Crystal, Space group, Method, Shear modulus [GPa], Young's modulus [GPa]
Ag2KTe2, "I4/mmm, #139", r²SCAN+rVV10, 11, 29
GdMo2O9Sb, "C2/c, #15", r²SCAN+U, 27, 70
Al2Ge4Ru3, "Cmcm, #63", DFT (r2SCAN), 78, 204
RhSnZr, "P-62c, #190", DFT (r2SCAN), 68, 177
LuMnSn2, "Pbam, #55", DFT (r2SCAN), 46, 113
copper(I) chromite, "R-3m, #166", r²SCAN+U+rVV10, 56, 153
As3LaSi, "Pna2_1, #33", DFT (r2SCAN), 37, 92
Ge7Y3, "Cmmm, #65", DFT (r2SCAN), 41, 104
TiMnSn4, P6222, DFT (r2SCAN), 34, 88
Co3FeNi3, "P6_3/m, #176", DFT (r2SCAN), 102, 265
potassium magnesium hydride, "Pm-3m, #221", DFT (r2SCAN), 35, 80
N4Ti6Zn, "Cmcm, #63", DFT (r2SCAN), 128, 320
cubic double perovskite PMW, -, DFT (r2SCAN), 72, 185
CdZn2Zr2, "P4/mbm, #127", DFT (r2SCAN), 55, 141
AlGaMgSe4, "I-4, #82", r²SCAN+rVV10, 22, 55
CHfNZr, "R3m, #160", DFT (r2SCAN), 189, 455
Zr2ReIn, P4/mmm, DFT (PBEsol), 64, 167
Al2C3N6, "R-3c, #167", DFT (r2SCAN), 58, 149
CrCs4Se4, "P4_2/nmc, #137", r²SCAN+rVV10, 5, 12
C15 Zn2Zr, "Fd-3m, #227", DFT (r2SCAN), 73, 180
CoFe4, "Cmmm, #65", DFT (r2SCAN), 92, 237
HfWSi, Pnma, DFT (r2SCAN), 119, 301
La4Zn2O, I4/mmm, DFT (r2SCAN), 22, 59
BaBe2O7Si2, "Pmn2_1, #31", DFT (r2SCAN), 70, 168
CoO8SbSr4, "Cmmm, #65", DFT (r2SCAN), 61, 156
BGeNaO4, "I-4, #82", DFT (r2SCAN), 50, 129
BLa2Rh6, "Fm-3m, #225", DFT (r2SCAN), 60, 160
NaSrAs, P-62m, r²SCAN+rVV10, 30, 72
Cd3Rh2Tb3, "P-62m, #189", DFT (r2SCAN), 28, 75
Co7Fe3, "P4/mmm, #123", DFT (r2SCAN), 114, 288
GaHfPt, "Pnma, #62", DFT (r2SCAN), 59.7, 161
Hf4CN3, P63/mmc, DFT (r2SCAN), 174, 429